{"formula": "H2* dissociation to 2 H* on Ru(0001) pre-covered with 7.9 H atoms/nm²", "case": "in-plane cell area 1.02 nm²", "xc": "harmonic transition-state theory on rev-vdW-DF2", "remark": "this method missed its lab check on clean surfaces' barriers", "log₁₀ of the forward rate constant k_f (s⁻¹) at 200 °C": 12.6, "log₁₀ of the forward rate constant k_f (s⁻¹) at 300 °C": 12.8, "log₁₀ of the forward rate constant k_f (s⁻¹) at 400 °C": 12.9, "base-10 logarithm of the per-site reverse rate constant in s⁻¹ at 300 °C and unit coverages": 7.1, "log10 of the reactive sticking probability at 300 °C, assuming no blocking by the layer": 0.0}
{"formula": "loss of one F atom from adsorbed MoF3 to the Mo(321) surface, leaving MoF2* and F*", "xc": "harmonic transition-state theory on optB88-vdW//rev-vdW-DF2", "remark": "the same calculation in rev-vdW-DF2 missed its lab check on barriers", "log₁₀ of the forward rate constant k_f (s⁻¹) at 200 °C": 12.2, "log₁₀ of the forward rate constant k_f (s⁻¹) at 300 °C": 12.4, "log₁₀ of the forward rate constant k_f (s⁻¹) at 400 °C": 12.5, "base-10 logarithm of the per-site reverse rate constant in s⁻¹ at 300 °C and unit coverages": 6.1}